Calculated properties

| crystal | space group | system | theory | remark | electron effective mass m* [m0] |
|---|---|---|---|---|---|
| ferroelectric orthorhombic hafnium dioxide | - | under uniaxial strain of +3% in the [100] direction | DFT-PBE | doubtful | 1.44 |
| ordered Ga0.75Al0.125In0.125P | No. 6 | under uniaxial strain of -0.8% in the [010] direction | PBE+D3(BJ) | - | 0.12 |
| Ba2LiScO4 | No. 123 | under biaxial strain of -0.5% in the (001) plane | DFT-PBEsol | - | 0.51 |
| CuGaSSe | No. 9 | under an applied pressure of 2 GPa | DFT-PBE | - | 0.10 |
| LaBiAl2O6 | No. 121 | under uniaxial strain of -0.5% in the [001] direction | DFT-PBEsol | - | 0.29 |
| CsAu3O2 | P-3m1 | - | DFT-PBE | doubtful | 1.42 |
| ScInN2 | Pmm2 | -0.75% biaxial strain in the (001) plane | DFT-PBE | - | 0.37 |
| GeSi13 | No. 8 | - | GFN1-xTB (tight binding) | doubtful | 0.34 |
| Pb2F2ClBr | No. 99 | under uniaxial strain of +1.5% in the [100] direction | optB86b-vdW | - | 0.45 |
| ordered W0.25Mo0.75S2 | No. 44 | - | GFN1-xTB (tight binding) | - | 0.84 |
| AlScO3 | No. 156 | - | DFT (LDA) | - | 0.45 |
| Ga5AlN6 | P3m1 | +0.5% uniaxial strain along [11-20] | DFT-PBEsol | - | 0.19 |